crystal	case	theory	remark	result
interstitial H near the interfaces of the HfO2/SiO2 stack on Si(110)	0.1 Å into the amorphous SiO2 from interface 3, the second interface of SiO2 with HfO2, bonded to 1 O at charge +1, bonded to 2 Hf at charge -1	DFT-HSE06	one site in one model	net spin polarization N↑ − N↓ in charge state 0 1 Bohr magnetons; IAO atomic charge of H for the defect in charge state 0 0.02 e; maximum on-site spin moment from Hirshfeld partitioning, on H, charge state 0 0.65 Bohr magnetons
a-InGaZnO (In:Ga:Zn = 4:1:1)	In atom (bonded to 5 O at 2.04 to 2.21 Å), defect-free, quenched sample 1	HSE06 on r²SCAN geometries	such values missed their lab check, which had only other elements; a learned potential made the glass	QCC C_Q for In-115 131 MHz